Ba3PdPt2Mn3Ga3 in #8
functional: HSE06
remark: doubtful: it includes the strain energy of another functional's geometry
ΔE_mix vs. R3m BaPdMnGa and R3m BaPtMnGa: 0.456 meV/atom